Q: What does rev-vdW-DF2 give for orthorhombic CNCl (Pmmn)?
A: The density is 1.71 g/cm^3 and the energy above the convex hull of competing phases is 447 meV per atom.